wurtzite GaN in P63mc, As on Ga's site, net spin 0 μB at charge +2 and 1 μB at charge +1 by HSE06 + one-dimensional multiphonon theory (remark: one charge is never the lowest (negative U); from an extrapolated curve; near or past the s-wave limit, so it only shows fast capture; such values missed their lab check badly, and real capture can be far faster) -> σn(T = 300 K) for direct multiphonon capture of an electron at a defect of charge +2 4.9e-14 cm², σn(T = 150 K) for direct multiphonon capture of an electron at a defect of charge +2 1.8e-14 cm², σn(T = 450 K) for direct multiphonon capture of an electron at a defect of charge +2 1.1e-13 cm², electron trapping coefficient at 300 K via direct multiphonon emission, trap charge state +2 prior to capture 1.3e-06 cm³/s, Eσ for electron capture near 300 K, initial charge state q = +2 0.05 eV
m-hafnium oxide, point defect C_i, N↑ − N↓ equivalent to 0 μB at q = +2 and 1 μB at q = +1 by r2SCAN + one-dimensional multiphonon theory with HSE06 coupling (remark: the host also self-traps holes; depends on where the coupling is taken; such values missed their lab check badly, and real capture can be far faster) -> hole capture cross section by direct multiphonon emission at 300 K for the defect in charge state +1 1.9e-19 cm²
alpha-alumina, point defect Ir_i, N↑ − N↓ equivalent to 0 μB at q = +1 and 1 μB at q = 0 by r2SCAN + one-dimensional multiphonon theory with HSE06 coupling (remark: one charge is never the lowest (negative U); from an extrapolated curve; depends on where the coupling is taken; such values missed their lab check badly, and real capture can be far faster) -> σn(T = 300 K) for direct multiphonon capture of an electron at a defect of charge +1 9.3e-14 cm²
β-silicon nitride, point defect P_N, N site surrounded by 3 Si atoms averaging 1.74 Å away, m_tot(q = 0) = 0 μB, m_tot(q = -1) = 1 μB by HSE06 + one-dimensional multiphonon theory (remark: one charge is never the lowest (negative U); from an extrapolated curve; such values missed their lab check badly, and real capture can be far faster) -> σn(T = 300 K) for direct multiphonon capture of an electron at a defect of charge 0 3.7e-17 cm², σn(T = 150 K) for direct multiphonon capture of an electron at a defect of charge 0 5.2e-18 cm², σn(T = 450 K) for direct multiphonon capture of an electron at a defect of charge 0 1.4e-16 cm², electron trapping coefficient at 300 K via direct multiphonon emission, trap charge state 0 prior to capture 5.1e-10 cm³/s, Eσ for electron capture near 300 K, initial charge state q = 0 0.09 eV
monoclinic gallium oxide, (V_O + V_O) complex, at O sites with 3 Ga neighbors (average 1.91 Å) and 3 Ga neighbors (average 1.87 Å), spin moment 0 μB in the +2 charge state and 1 μB in the +1 charge state by r2SCAN + one-dimensional multiphonon theory with HSE06 coupling (remark: one charge is never the lowest (negative U); from an extrapolated curve; near or past the s-wave limit, so it only shows fast capture; such values missed their lab check badly, and real capture can be far faster) -> σn(T = 300 K) for direct multiphonon capture of an electron at a defect of charge +2 4.1e-14 cm²
IGZO in P2/m, point defect Re_Ga, cation-ordered cell, M = 1 μB at charge +3, M = 2 μB at charge +2 by DD-r2SCAN + one-dimensional multiphonon theory with HSE06 coupling (remark: from an extrapolated curve; other routes probably dominate; the repulsion is overstated; such values missed their lab check badly, and real capture can be far faster) -> hole capture cross section by direct multiphonon emission at 300 K for the defect in charge state +2 3.5e-23 cm²
4H-SiC in P63mc, Ga on Si's site, on the hexagonal site of Si, net spin 1 μB at charge 0 and 0 μB at charge -1 by DD-r2SCAN + one-dimensional multiphonon theory with HSE06 coupling (remark: from an extrapolated curve; near or past the s-wave limit, so it only shows fast capture; such values missed their lab check badly, and real capture can be far faster) -> hole capture cross section by direct multiphonon emission at 300 K for the defect in charge state -1 1.4e-12 cm²
α-quartz silica, point defect Re_Si, total magnetization (μB): 1 for q = 0, 2 for q = -1, metastable minimum for q = -1 by HSE06 + one-dimensional multiphonon theory (remark: from an extrapolated curve; other routes probably dominate; depends on where the coupling is taken; such values missed their lab check badly, and real capture can be far faster) -> σn(T = 300 K) for direct multiphonon capture of an electron at a defect of charge 0 3.7e-18 cm², σn(T = 150 K) for direct multiphonon capture of an electron at a defect of charge 0 4e-18 cm², σn(T = 450 K) for direct multiphonon capture of an electron at a defect of charge 0 3.6e-18 cm², electron trapping coefficient at 300 K via direct multiphonon emission, trap charge state 0 prior to capture 6.2e-11 cm³/s, Eσ for electron capture near 300 K, initial charge state q = 0 0.00 eV
silicon, (Au_Si + In_Si) complex, N↑ − N↓ equivalent to 1 μB at q = +1 and 2 μB at q = 0 by HSE06 + one-dimensional multiphonon theory (remark: the spin is unsure; from an extrapolated curve; other routes probably dominate; such values missed their lab check badly, and real capture can be far faster) -> hole capture cross section by direct multiphonon emission at 300 K for the defect in charge state 0 1.4e-15 cm², hole capture cross section by direct multiphonon emission at 150 K for the defect in charge state 0 1.9e-16 cm², hole capture cross section by direct multiphonon emission at 450 K for the defect in charge state 0 3.9e-15 cm², direct multiphonon hole capture coefficient at 300 K for the defect in charge state 0 2.2e-08 cm³/s, apparent activation energy Eσ for hole capture at charge 0, from the cross-section near 300 K 0.07 eV
monoclinic ZrO2 in P21/c, vacancy of Zr, net spin 1 μB at charge -3 and 0 μB at charge -4 by HSE06 + one-dimensional multiphonon theory (remark: one charge is never the lowest (negative U); the carrier changes its orbital on the way; the host also self-traps holes; from an extrapolated curve; near or past the s-wave limit, so it only shows fast capture; such values missed their lab check badly, and real capture can be far faster) -> hole capture cross section by direct multiphonon emission at 300 K for the defect in charge state -4 7.1e-14 cm², hole capture cross section by direct multiphonon emission at 150 K for the defect in charge state -4 1.3e-13 cm², hole capture cross section by direct multiphonon emission at 450 K for the defect in charge state -4 5e-14 cm², direct multiphonon hole capture coefficient at 300 K for the defect in charge state -4 4.6e-07 cm³/s, apparent activation energy Eσ for hole capture at charge -4, from the cross-section near 300 K -0.02 eV